Simulation summary

[DFT (PBEsol)] Mo₂Ta₂V in R-3m, rhombohedral (remark: without LO-TO splitting): highest Γ-point phonon frequency = 233 cm-1
[r2SCAN meta-GGA] Pd2InF8 in C2/m, +1% uniaxial strain along [010] (remark: without LO-TO splitting): highest Γ-point phonon frequency = 595 cm-1
[HSE06 hybrid DFT] AgCl₆IrRb₂ in P-3m1, trigonal (remark: without LO-TO splitting): highest Γ-point phonon frequency = 318 cm-1
[PET-OMat-S (machine-learned potential)] CdHg₂Se₂Te in Imm2, orthorhombic, on the lattice of MgHg2Se2Te (remark: without LO-TO splitting): highest Γ-point phonon frequency = 174 cm-1
[DFT (PBEsol)] CaMgO₂ in Pmmn, orthorhombic, +0.8% biaxial strain in the (001) plane (remark: without LO-TO splitting): highest Γ-point phonon frequency = 523 cm-1
[HSE06 hybrid DFT] CoIr₄Ni in P4/mmm, tetragonal (remark: doubtful; without LO-TO splitting): highest Γ-point phonon frequency = 252 cm-1
[HISS] CaZnSe2 in R-3m (remark: without LO-TO splitting): highest Γ-point phonon frequency = 231 cm-1
[DFT (PBEsol)] CuTi₅ in Cmmm, orthorhombic (remark: without LO-TO splitting): highest Γ-point phonon frequency = 266 cm-1